Calculated properties

compound; space group; case; functional; remark; result
Dy2NiSi2; Immm; -; r2SCAN meta-GGA; -; V/N 18.8 Å^3/atom
trigonal Sr8NaN4I5; No. 164; tellurium-on-iodine substitution (Te_{I}); r2SCAN+rVV10; -; width of the acceptor-related luminescence band at room temperature 0.34 eV
cubic AcAlO3; No. 221; -; r2SCAN meta-GGA; -; V/N 11.5 Å^3/atom
rhombohedral PrKTe2; No. 166; -; HSE06 hybrid DFT; 4f levels left out; calculated smallest direct band-gap energy Eg,dir 2.64 eV